Calculated properties

| compound | case | method | remark | result |
|---|---|---|---|---|
| amorphous In-Ga oxide (In:Ga = 2:1) | O atom (bonded to 1 In and 2 Ga at 1.85 to 2.21 Å), defect-free, quenched sample 1 | DFT-r2SCAN | such values missed their lab check; a learned potential made the glass | ¹⁷O quadrupole coupling C_Q (eQV_zz/h) 5.54 MHz; asymmetry parameter η of the electric field gradient tensor 0.29 |
| amorphous InGaZnO4 (cooled at 270 K/ps) | O atom (bonded to 2 In and 1 Zn at 1.95 to 2.11 Å), defect-free, quenched sample 5 | HSE06 on r²SCAN geometries | such values missed their lab check; a learned potential made the glass | ¹⁷O quadrupole coupling C_Q (eQV_zz/h) 4.96 MHz |
| amorphous InGaO_x (In/Ga = 1/1) | O atom (of a hydroxyl; neighbours In at 2.23 Å (which has 5 O), In at 2.27 Å (6 O), In at 2.43 Å (6 O); H at 0.980 Å; 0.98 Å from the defect) at an O vacancy holding two H (charge +2; as one H on metal and a hydroxyl; the missing O was bonded to 2 In and 1 Ga; nearest metals Ga at 1.9 Å, In at 2.3 Å, In at 2.3 Å, Ga at 3.6 Å and In at 3.7 Å) | HSE06 on r²SCAN geometries | such values missed their lab check; a learned potential made the glass | ¹⁷O quadrupole coupling C_Q (eQV_zz/h) -5.17 MHz; asymmetry parameter η of the electric field gradient tensor 0.82 |
| In-Ga-Zn oxide (amorphous, 3:2:1 metal atomic ratio) | O atom (bonded to 2 In and 1 Ga at 1.91 to 2.11 Å), defect-free, quenched sample 1 | DFT-r2SCAN | such values missed their lab check; a learned potential made the glass | ¹⁷O quadrupole coupling C_Q (eQV_zz/h) 6.03 MHz; asymmetry parameter η of the electric field gradient tensor 0.41 |
| amorphous InZnO_x (In/Zn = 2/1) | O atom (bonded to 3 In and 1 Zn; 3.80 Å from the defect) at interstitial H (charge -1; as H on metal; nearest metals In at 1.8 Å, In at 2.1 Å, In at 2.7 Å, Zn at 3.1 Å and Zn at 3.4 Å) | DFT-r2SCAN | such values missed their lab check; a learned potential made the glass; usually not the lowest form at this charge | ¹⁷O quadrupole coupling C_Q (eQV_zz/h) -3.88 MHz; asymmetry parameter η of the electric field gradient tensor 0.85 |
| In-Ga-Zn oxide (amorphous, 4:2:3 metal atomic ratio) | O atom (bonded to 2 In and 2 Ga at 1.85 to 2.29 Å), defect-free, quenched sample 4 | LAK on r²SCAN geometries | such values missed their lab check; a learned potential made the glass | ¹⁷O quadrupole coupling C_Q (eQV_zz/h) 2.82 MHz |
| amorphous GaZnO_x (Ga/Zn = 1/1) | O atom (bonded to 3 Ga; 3.14 Å from the defect) at an O vacancy (charge +2; the missing O was bonded to 2 Ga and 1 Zn; nearest metals Zn at 2.7 Å, Ga at 2.7 Å, Ga at 3.1 Å, Zn at 3.7 Å and Ga at 3.8 Å) | HSE06 on r²SCAN geometries | such values missed their lab check; a learned potential made the glass | ¹⁷O quadrupole coupling C_Q (eQV_zz/h) 3.96 MHz |
| amorphous InZnO_x (In/Zn = 1/5) | O atom (neighbours Zn at 1.93 Å (which has 4 O), Zn at 1.96 Å (4 O), In at 2.12 Å (5 O); 2.46 Å from the defect) at interstitial H (charge -1; as H on metal; nearest metals Zn at 1.6 Å, Zn at 1.7 Å, Zn at 2.7 Å, Zn at 2.8 Å and In at 2.8 Å) | HSE06 on r²SCAN geometries | such values missed their lab check; a learned potential made the glass; usually not the lowest form at this charge | ¹⁷O quadrupole coupling C_Q (eQV_zz/h) 2.42 MHz; asymmetry parameter η of the electric field gradient tensor 0.89 |
| In-Ga-Zn oxide (amorphous, 1:3:2 metal atomic ratio) | O atom (bonded to 2 In and 2 Ga; 2.89 Å from the defect) at an O vacancy holding one H (charge -1; as H on metal; the missing O was bonded to 1 In, 1 Ga and 2 Zn; nearest metals Zn at 1.4 Å, Ga at 1.6 Å, Zn at 2.3 Å, In at 2.4 Å and Ga at 3.4 Å) | DFT-r2SCAN | such values missed their lab check; a learned potential made the glass; it may ionize in a larger cell; metals trap two of the electrons, and in HSE06 such forms are almost never as stable as charge +1 | ¹⁷O quadrupole coupling C_Q (eQV_zz/h) 1.66 MHz; asymmetry parameter η of the electric field gradient tensor 0.33 |
| amorphous Ga2O3 | O atom (bonded to 3 Ga; 2.59 Å from the defect) at an O vacancy (charge +2; the missing O was bonded to 3 Ga; nearest metals Ga at 2.3 Å, Ga at 2.4 Å, Ga at 2.7 Å, Ga at 3.0 Å and Ga at 3.3 Å) | DFT-r2SCAN | such values missed their lab check; a learned potential made the glass | ¹⁷O quadrupole coupling C_Q (eQV_zz/h) 5.24 MHz; asymmetry parameter η of the electric field gradient tensor 0.52 |
| amorphous In2O3 | O atom (bonded to 4 In; 3.39 Å from the defect) at interstitial H (charge -1; as H on metal; nearest metals In at 1.8 Å, In at 2.0 Å, In at 2.5 Å, In at 3.3 Å and In at 3.7 Å) | DFT-r2SCAN | such values missed their lab check; a learned potential made the glass; usually not the lowest form at this charge | ¹⁷O quadrupole coupling C_Q (eQV_zz/h) 3.52 MHz; asymmetry parameter η of the electric field gradient tensor 0.26 |
| In-Ga-Zn oxide (amorphous, 2:2:1 metal atomic ratio) | O atom (bonded to 1 In, 1 Ga and 1 Zn at 1.89 to 2.05 Å), defect-free, quenched sample 8 | LAK on r²SCAN geometries | such values missed their lab check; a learned potential made the glass | ¹⁷O quadrupole coupling C_Q (eQV_zz/h) 4.01 MHz |
| In-Ga-Zn oxide (amorphous, 1:3:6 metal atomic ratio) | O atom (bonded to 1 In and 2 Zn at 1.87 to 2.11 Å), defect-free, quenched sample 2 | r²SCAN with semicore states | such values missed their lab check; a learned potential made the glass | ¹⁷O quadrupole coupling C_Q (eQV_zz/h) 3.86 MHz |
| In-Ga-Zn oxide (amorphous, 10:1:1 metal atomic ratio) | O atom (bonded to 3 In; to 4 In without the defect; 3.00 Å from the defect) at an O vacancy (charge +2; the missing O was bonded to 2 In and 1 Ga; nearest metals In at 2.0 Å, In at 2.2 Å, Ga at 2.3 Å, In at 3.6 Å and Zn at 3.8 Å) | LAK on r²SCAN geometries | such values missed their lab check; a learned potential made the glass; includes a lasting rearrangement of the glass | ¹⁷O quadrupole coupling C_Q (eQV_zz/h) 4.70 MHz |
| amorphous In-Zn oxide (In:Zn = 1:2) | O atom (bonded to 3 In and 1 Zn; 3.51 Å from the defect) at interstitial H (charge -1; as a hydroxyl; nearest metals Zn at 2.4 Å, Zn at 2.5 Å, In at 2.6 Å, In at 2.6 Å and In at 2.8 Å) | DFT-r2SCAN | such values missed their lab check; a learned potential made the glass; it may ionize in a larger cell; metals trap two of the electrons, and in HSE06 such forms are almost never as stable as charge +1; includes a lasting rearrangement of the glass | ¹⁷O quadrupole coupling C_Q (eQV_zz/h) 2.20 MHz; asymmetry parameter η of the electric field gradient tensor 0.60 |
| amorphous In-Ga-Zn oxide (In:Ga:Zn = 3:1:1) | O atom (bonded to 2 In, 1 Ga and 1 Zn; 3.06 Å from the defect) at an O vacancy (charge +2; the missing O was bonded to 1 In and 2 Ga; nearest metals Ga at 2.0 Å, In at 2.1 Å, Ga at 2.3 Å, Zn at 2.7 Å and In at 3.4 Å) | LAK on r²SCAN geometries | such values missed their lab check; a learned potential made the glass | ¹⁷O quadrupole coupling C_Q (eQV_zz/h) -3.78 MHz |
| In-Ga-Zn oxide (amorphous, 2:1:1 metal atomic ratio) | O atom (bonded to 1 In and 2 Ga; to 1 In, 2 Ga and 1 Zn without the defect; 2.46 Å from the defect) at an O vacancy holding two H (charge +2; as one H on metal and a hydroxyl; the missing O was bonded to 1 In, 1 Ga and 1 Zn; nearest metals Ga at 1.8 Å, Zn at 2.1 Å, In at 2.1 Å, Ga at 3.0 Å and Zn at 3.6 Å) | HSE06 on r²SCAN geometries | such values missed their lab check; a learned potential made the glass; includes a lasting rearrangement of the glass | ¹⁷O quadrupole coupling C_Q (eQV_zz/h) 5.02 MHz |
| In-Ga-Zn oxide (amorphous, 3:1:2 metal atomic ratio) | O atom (bonded to 2 In and 1 Ga at 1.90 to 2.22 Å), defect-free, quenched sample 5 | r²SCAN with semicore states | such values missed their lab check; a learned potential made the glass; the sign means little, as η is near 1 | ¹⁷O quadrupole coupling C_Q (eQV_zz/h) -3.31 MHz |
| In-Ga-Zn oxide (amorphous, 2:1:2 metal atomic ratio) | O atom (bonded to 1 In and 3 Zn; 3.02 Å from the defect) at interstitial H (charge -1; as H on metal; nearest metals Zn at 1.6 Å, In at 2.0 Å, Zn at 2.8 Å, Zn at 3.5 Å and Zn at 3.6 Å) | DFT-r2SCAN | such values missed their lab check; a learned potential made the glass; usually not the lowest form at this charge | ¹⁷O quadrupole coupling C_Q (eQV_zz/h) 1.28 MHz; asymmetry parameter η of the electric field gradient tensor 0.85 |
| In-Ga-Zn oxide (amorphous, 1:1:2 metal atomic ratio) | O atom (bonded to 1 Ga and 2 Zn at 1.81 to 1.96 Å), defect-free, quenched sample 2 | DFT-r2SCAN | such values missed their lab check; a learned potential made the glass | ¹⁷O quadrupole coupling C_Q (eQV_zz/h) 4.85 MHz; asymmetry parameter η of the electric field gradient tensor 0.82 |
| amorphous In-Zn oxide (In:Zn = 1:1) | O atom (bonded to 1 In and 3 Zn at 1.91 to 2.32 Å), defect-free, quenched sample 1 | r²SCAN with semicore states | such values missed their lab check; a learned potential made the glass | ¹⁷O quadrupole coupling C_Q (eQV_zz/h) 3.48 MHz |
| amorphous In-Ga-Zn oxide (In:Ga:Zn = 4:1:1) | O atom (bonded to 1 In and 2 Ga; 3.27 Å from the defect) at an O vacancy (charge 0; the missing O was bonded to 1 In, 1 Ga and 2 Zn; nearest metals Ga at 1.6 Å, In at 1.7 Å, Zn at 2.4 Å, Zn at 2.5 Å and Zn at 3.5 Å) | DFT-r2SCAN | such values missed their lab check; a learned potential made the glass | ¹⁷O quadrupole coupling C_Q (eQV_zz/h) 5.18 MHz; asymmetry parameter η of the electric field gradient tensor 0.24 |
| In-Ga-Zn oxide (amorphous, 1:2:1 metal atomic ratio) | O atom (bonded to 2 In, 1 Ga and 1 Zn; 3.97 Å from the defect) at interstitial H (charge -1; as a hydroxyl; nearest metals Ga at 2.5 Å, Ga at 2.6 Å, Ga at 2.6 Å, In at 2.7 Å and Ga at 3.4 Å) | DFT-r2SCAN | such values missed their lab check; a learned potential made the glass; metals trap two of the electrons, and in HSE06 such forms are almost never as stable as charge +1; includes a lasting rearrangement of the glass | ¹⁷O quadrupole coupling C_Q (eQV_zz/h) -2.48 MHz; asymmetry parameter η of the electric field gradient tensor 0.11 |
| amorphous GaZnO_x (Ga/Zn = 5/1) | O atom (bonded to 3 Ga; 3.93 Å from the defect) at an O vacancy holding two H (charge +2; as one H on metal and a hydroxyl; the missing O was bonded to 2 Ga and 2 Zn; nearest metals Ga at 1.8 Å, Zn at 2.2 Å, Ga at 2.3 Å, Zn at 2.5 Å and Ga at 3.2 Å) | HSE06 on r²SCAN geometries | such values missed their lab check; a learned potential made the glass | ¹⁷O quadrupole coupling C_Q (eQV_zz/h) 4.54 MHz |
| amorphous GaZnO_x (Ga/Zn = 1/5) | O atom (bonded to 4 Zn; 3.57 Å from the defect) (the lower in coupling of 2 such) at an O vacancy holding one H (charge -1; as H on metal; the missing O was bonded to 4 Zn; nearest metals Zn at 1.4 Å, Zn at 1.6 Å, Zn at 1.8 Å, Zn at 2.2 Å and Zn at 3.6 Å) | DFT-r2SCAN | such values missed their lab check; a learned potential made the glass; metals trap two of the electrons, and in HSE06 such forms are almost never as stable as charge +1 | ¹⁷O quadrupole coupling C_Q (eQV_zz/h) -3.01 MHz; asymmetry parameter η of the electric field gradient tensor 0.56 |